Computed values

* Sr₄Pt₂Au (space group R-3m), gallium at the platinum position (GaPt), 25% Ga doping: r²SCAN a 5.299 angstrom, lattice constant c 25.93 angstrom, avg. dopant–NN distance (8 neighbors) 3.306 angstrom, change in average atomic volume 2.906 %
* Al5As3Sb2 (space group R3m): HSE06 a 4.155 angstrom, lattice constant c 51.00 angstrom, density ρ 3.942 g/cm^3, mean nearest-neighbor separation 2.502 angstrom, shortest interatomic distance d_min 2.464 angstrom
* Ba₂Au₆Ge₃ (space group P31m), neutral gold self-interstitial (Auᵢ), 33-atom simulation cell: HSE06 mean density of states in a window of roughly ±0.4 eV centred on EF 0.319 states/eV per atom
* YCuPb (10-10) surface (space group P6₃mc), slab thickness = 3.9 Å: PBEsol work function 4.22 eV